First-principles data

Task: estimate the r2SCAN meta-GGA result for orthorhombic Al<sub>2</sub>WO<sub>5</sub> (aluminum tungsten oxide) in Pnnm.
Answer: formation energy -2.8 eV/atom

Q: What does PBEsol+DMFT at 600 K with a fixed double counting, paramagnetic give for La12Ni6Ru in Im-3 (double counting: fixed, bands: pbesol, kelvin: 600)?
A: The DMFT-calculated electronic gap of the paramagnet is 0.0 eV, the effective mass enhancement from dynamical mean-field theory is 1.04, the electronic specific heat coefficient γ per formula unit from dynamical mean-field theory is 34.4 mJ/(mol K²), the DMFT long-time local moment along one axis in the paramagnetic state, maximum over sites is 0.12 μ_B and the largest equal-time local moment along one axis in DMFT is 1.58 μ_B.

Q: What does r2SCAN meta-GGA give for tetragonal intermetallic SrMoFe in P4/nmm (remark: the magnetic order is undecided)?
A: The net magnetization is 1.0 μB/atom.

In the lab, Fe2O3 (α (hematite), R-3c) shows a density of 5.26 g/cm³.
Task: estimate the r²SCAN+U result for orthorhombic Fe<sub>2</sub>O<sub>3</sub> (iron oxide) in Pmma.
Answer: theoretical density 4.76 g/cm³ and formation energy ΔE<sub>cp</sub> relative to the most competing phases 80 meV per atom